First-principles data

formula	case	method	remark	result
amorphous InZnO_x (In/Zn = 5/1)	Zn atom (bonded to 5 O at 2.01 to 2.27 Å), defect-free, quenched sample 3	r2SCAN meta-GGA	such values missed their lab check; a learned potential made the glass	QCC C_Q for Zn-67 12.6 MHz; asymmetry ηQ of the quadrupole coupling tensor 0.47
amorphous InZnO_x (In/Zn = 1/5)	Zn atom (bonded to 4 O; to 5 O without the defect; 2.72 Å from the defect) at an O vacancy with one H 3.5 Å away (charge -1; as H on metal; the missing O was bonded to 1 In and 3 Zn; the metals nearest to the vacant site are In at 1.6 Å, Zn at 1.9 Å, Zn at 2.6 Å, Zn at 2.6 Å and Zn at 3.0 Å)	HSE06 on r2SCAN geometries	such values missed their lab check; a learned potential made the glass; metals trap two of the electrons, and in HSE06 such forms are almost never as stable as charge +1; includes a lasting rearrangement of the glass	QCC C_Q for Zn-67 -21.8 MHz
amorphous In-Ga-Zn-O (In:Ga:Zn = 1:3:6)	Zn atom (bonded to 4 O; 3.44 Å from the defect) at interstitial H (charge -1; as H on metal; nearest metals Zn at 1.7 Å, Zn at 1.9 Å, Zn at 2.0 Å, Zn at 3.1 Å and Zn at 3.4 Å)	LAK on r2SCAN geometries	such values missed their lab check; a learned potential made the glass; usually not the lowest form at this charge; includes a lasting rearrangement of the glass; the sign means little, as η is near 1	QCC C_Q for Zn-67 -20.1 MHz
amorphous GaZnO_x (Ga/Zn = 2/1)	Zn atom (bonded to 4 O; 2.57 Å from the defect) at interstitial H (charge -1; as a hydroxyl; nearest metals Ga at 2.4 Å, Zn at 2.6 Å, Zn at 2.7 Å, Zn at 3.1 Å and Ga at 3.2 Å)	LAK on r2SCAN geometries	such values missed their lab check; a learned potential made the glass; metals trap two of the electrons	QCC C_Q for Zn-67 19.0 MHz
amorphous InZnO_x (In/Zn = 1/3)	Zn atom (bonded to 4 O; 3.43 Å from the defect) at an O vacancy with one H 3.4 Å away (charge -1; as H on metal; the missing O was bonded to 3 In and 1 Zn; the metals nearest to the vacant site are In at 1.7 Å, Zn at 2.0 Å, Zn at 2.2 Å, Zn at 2.7 Å and Zn at 3.0 Å)	HSE06 on r2SCAN geometries	such values missed their lab check; a learned potential made the glass; it may ionize in a larger cell; metals trap two of the electrons, and in HSE06 such forms are almost never as stable as charge +1	QCC C_Q for Zn-67 -8.8 MHz
amorphous InZnO_x (In/Zn = 1/2)	Zn atom (bonded to 4 O; 3.78 Å from the defect) at two interstitial H from a split H2 (charge 0; as one H on metal and a hydroxyl; the metals nearest to either H are Zn at 1.6 Å, Zn at 2.4 Å, Zn at 2.4 Å, Zn at 2.5 Å and In at 2.6 Å)	r2SCAN meta-GGA	such values missed their lab check; a learned potential made the glass	QCC C_Q for Zn-67 36.6 MHz; asymmetry ηQ of the quadrupole coupling tensor 0.14
amorphous GaZnO_x (Ga/Zn = 1/1)	Zn atom (bonded to 4 O; 3.77 Å from the defect) at an O vacancy holding two H (charge +2; as one H on metal and a hydroxyl; the missing O was bonded to 1 Ga and 2 Zn; nearest metals Ga at 1.7 Å, Zn at 2.1 Å, Zn at 2.1 Å, Zn at 2.9 Å and Zn at 3.8 Å)	r2SCAN meta-GGA	such values missed their lab check; a learned potential made the glass	QCC C_Q for Zn-67 -12.7 MHz; asymmetry ηQ of the quadrupole coupling tensor 0.12
amorphous In-Ga-Zn-O (In:Ga:Zn = 2:1:3)	Zn atom (bonded to 4 O; to 5 O without the defect; 3.95 Å from the defect) at an O vacancy holding one H (charge +1; as H on metal; the missing O was bonded to 1 Ga and 3 Zn; nearest metals Zn at 1.8 Å, Zn at 2.0 Å, Zn at 2.3 Å, Ga at 2.9 Å and Zn at 3.4 Å)	r2SCAN meta-GGA	such values missed their lab check; a learned potential made the glass	QCC C_Q for Zn-67 26.7 MHz; asymmetry ηQ of the quadrupole coupling tensor 0.18
amorphous In-Ga-Zn oxide (In:Ga:Zn = 5:1:6)	Zn atom (bonded to 4 O; to 5 O without the defect; 3.45 Å from the defect) at an O vacancy with one H 2.5 Å away (charge -1; as H on metal; the missing O was bonded to 2 In and 2 Zn; the metals nearest to the vacant site are In at 1.6 Å, In at 1.9 Å, In at 2.5 Å, Zn at 2.5 Å and Zn at 2.8 Å)	r2SCAN meta-GGA	such values missed their lab check; a learned potential made the glass; it may ionize in a larger cell; metals trap two of the electrons, and in HSE06 such forms are almost never as stable as charge +1; includes a lasting rearrangement of the glass	QCC C_Q for Zn-67 16.9 MHz; asymmetry ηQ of the quadrupole coupling tensor 0.32
amorphous Ga-Zn oxide (Ga:Zn = 1:5)	Zn atom (bonded to 4 O at 1.94 to 2.06 Å) (the lower in coupling of 2 such), defect-free, quenched sample 3	HSE06 on r2SCAN geometries	such values missed their lab check; a learned potential made the glass	QCC C_Q for Zn-67 -20.9 MHz
amorphous GaZnO_x (Ga/Zn = 1/2)	Zn atom (bonded to 4 O at 1.92 to 2.10 Å) (the lower in coupling of 2 such), defect-free, quenched sample 6	HSE06 on r2SCAN geometries	such values missed their lab check; a learned potential made the glass	QCC C_Q for Zn-67 -12.5 MHz
low-density amorphous InGaZnO4 (5.53 g/cm³)	Zn atom (bonded to 4 O; 2.32 Å from the defect) at two interstitial H from a split H2 (charge 0; as one H on metal and a hydroxyl; the metals nearest to either H are Zn at 1.7 Å, Zn at 1.7 Å, Zn at 2.3 Å, Ga at 2.4 Å and Ga at 2.6 Å)	r2SCAN meta-GGA	such values missed their lab check; a learned potential made the glass	QCC C_Q for Zn-67 -28.9 MHz; asymmetry ηQ of the quadrupole coupling tensor 0.36
amorphous InZnO_x (In/Zn = 2/1)	Zn atom (bonded to 4 O; 3.10 Å from the defect) at an O vacancy holding one H (charge +1; as H on metal; the missing O was bonded to 3 In; nearest metals In at 2.1 Å, In at 2.2 Å, In at 2.5 Å, Zn at 3.1 Å and Zn at 3.1 Å)	LAK on r2SCAN geometries	such values missed their lab check; a learned potential made the glass; the sign means little, as η is near 1	QCC C_Q for Zn-67 -19.1 MHz
amorphous In-Ga-Zn-O (In:Ga:Zn = 1:1:4)	Zn atom (bonded to 4 O at 1.91 to 2.09 Å) (the higher in coupling of 2 such), defect-free, quenched sample 6	r2SCAN meta-GGA	such values missed their lab check; a learned potential made the glass	QCC C_Q for Zn-67 22.9 MHz; asymmetry ηQ of the quadrupole coupling tensor 0.43
amorphous In-Ga-Zn oxide (In:Ga:Zn = 1:3:2)	Zn atom (bonded to 5 O; 3.90 Å from the defect) at an O vacancy (charge 0; the missing O was bonded to 1 In and 2 Ga; nearest metals Ga at 1.8 Å, In at 1.8 Å, Ga at 2.8 Å, Ga at 3.3 Å and Zn at 3.3 Å)	LAK on r2SCAN geometries	such values missed their lab check; a learned potential made the glass	QCC C_Q for Zn-67 8.3 MHz
amorphous In-Ga-Zn-O (In:Ga:Zn = 1:1:2)	Zn atom (bonded to 4 O; 3.09 Å from the defect) at an O vacancy holding one H (charge +1; as H on metal; the missing O was bonded to 2 Ga and 1 Zn; nearest metals Ga at 1.8 Å, Zn at 2.2 Å, Ga at 2.9 Å, Zn at 3.1 Å and Zn at 3.2 Å)	r2SCAN meta-GGA	such values missed their lab check; a learned potential made the glass; includes a lasting rearrangement of the glass	QCC C_Q for Zn-67 -15.8 MHz; asymmetry ηQ of the quadrupole coupling tensor 0.61